HfZr<sub>3</sub>Mo<sub>2</sub>Si<sub>4</sub> [Amm2, no. 38], ε<sub>biax</sub> = -2% in the (001) plane by HSE12 → calculated band gap 0.0 eV
germanium ditelluride [P6<sub>3</sub>mc, no. 186] by HSE06 → calculated band gap 0.0 eV [experimental value: GeTe2 (phase not stated): optical gap = 0.7 eV (film, crystallised by annealing at 200 C, 100 nm thick, Tauc plot)]
Bi<sub>2</sub>MoO<sub>6</sub> [Aea2, no. 41] by optB88-vdW → calculated band gap 1.9 eV [experimental value: Bi2MoO6 (Pca21): band gap = 2.7 eV (approximate value)]
CoNi3Cu4 [Cmm2] by PBEsol → calculated band gap 0.0 eV
LiTaO<sub>2</sub> [R3m, no. 160] by HSE06 → calculated band gap 2.6 eV
LiCu<sub>3</sub> [Pm-3m, no. 221], at the lattice parameters of AuCu<sub>3</sub> by PBEsol → calculated band gap 0.0 eV
C<sub>20</sub>H<sub>17</sub>N<sub>3</sub>O<sub>3</sub> [P1, no. 1], at 2 GPa by TPSS → calculated band gap 3.0 eV
copper zinc silicon sulfide [Pc, no. 7], ε<sub>biax</sub> = -4.5% in the (001) plane by GW (G₀W₀@r2SCAN) → calculated band gap 2.6 eV [experimental value: unstrained Cu2ZnSiS4 (α): band gap = 3.0 eV (approximate value)]